Calculated properties

Compound & Symmetry & Theory & Result \\
\hline
MgCuBe4 & F-43m & PBEsol & line resistivity at 8 nm linewidth and 300 K (square cross-section) 25.0 micro-ohm cm \\
Zr3C2N & P-3m1 & PBEsol & line resistivity at 8 nm linewidth and 300 K (square cross-section) 27.6 micro-ohm cm \\
Ti$_{5}$Cd$_{4}$C$_{3}$ & R-3m & PBEsol & line resistivity at 8 nm linewidth and 300 K (square cross-section) 21.1 micro-ohm cm \\
Hf4Si3AsTe4 & P-42m & PBEsol & line resistivity at 8 nm linewidth and 300 K (square cross-section) 28.2 micro-ohm cm \\
Na$_{2}$Sr$_{2}$N & P-3m1 & PBEsol & line resistivity at 8 nm linewidth and 300 K (square cross-section) 18.9 micro-ohm cm \\
Sc$_{2}$CuN & P4/nmm & PBEsol & line resistivity at 8 nm linewidth and 300 K (square cross-section) 24.6 micro-ohm cm \\
LiPdGa & P-3m1 & PBEsol & line resistivity at 8 nm linewidth and 300 K (square cross-section) 15.7 micro-ohm cm \\
Ta$_{9}$W & Cmmm & PBEsol & line resistivity at 8 nm linewidth and 300 K (square cross-section) 17.3 micro-ohm cm \\
Sn5Sb6 & R-3m & PBEsol & line resistivity at 8 nm linewidth and 300 K (square cross-section) 32.6 micro-ohm cm \\
Sc2GaAl5 & P4/mmm & PBEsol & line resistivity at 8 nm linewidth and 300 K (square cross-section) 27.1 micro-ohm cm \\
Sc4AsSe3 & P63/mmc & PBEsol & line resistivity at 8 nm linewidth and 300 K (square cross-section) 38.6 micro-ohm cm \\
Sc$_{3}$Zr$_{2}$N$_{5}$ & C2/m & PBEsol & line resistivity at 8 nm linewidth and 300 K (square cross-section) 25.9 micro-ohm cm \\
LiCa2C12As & P-3m1 & PBEsol & line resistivity at 8 nm linewidth and 300 K (square cross-section) 15.6 micro-ohm cm \\
L10 PdZn & P4/mmm & PBEsol & line resistivity at 8 nm linewidth and 300 K (square cross-section) 12.0 micro-ohm cm \\
RuB & I4$_{1}$md & r2SCAN & line resistivity at 8 nm linewidth and 300 K (square cross-section) 39.8 micro-ohm cm; τ$_{Drude}$ (300 K, r2SCAN, SOC-corrected where applicable) 7.8 fs; r2SCAN Ziman electron-phonon resistivity at 77 K, SOC-corrected where applicable 2.40 micro-ohm cm; ħω_p (r2SCAN, incl. any SOC correction) 4.71 eV; d ln ρ$_{e}$-ph/dT at T = 300 K (r2SCAN, SOC-corrected where applicable) 0.432 % per K; resistivity along the most resistive direction divided by that along the least resistive (r²SCAN, any spin-orbit correction included) 1.29 \\
Zr$_{3}$NbN$_{4}$ & Pm-3m & PBEsol & line resistivity at 8 nm linewidth and 300 K (square cross-section) 26.2 micro-ohm cm \\
K$_{2}$YO$_{2}$ & P-3m1 & PBEsol & line resistivity at 8 nm linewidth and 300 K (square cross-section) 17.1 micro-ohm cm \\
Rb$_{2}$Zn$_{2}$As$_{2}$Br & I4/mmm & PBEsol & line resistivity at 8 nm linewidth and 300 K (square cross-section) 34.2 micro-ohm cm \\
Mg$_{2}$HfB$_{6}$ & P6/mmm & PBEsol & line resistivity at 8 nm linewidth and 300 K (square cross-section) 21.0 micro-ohm cm \\
Rh$_{4}$Pd$_{6}$CdSi$_{5}$ & Pm & PBEsol & line resistivity at 8 nm linewidth and 300 K (square cross-section) 50.1 micro-ohm cm \\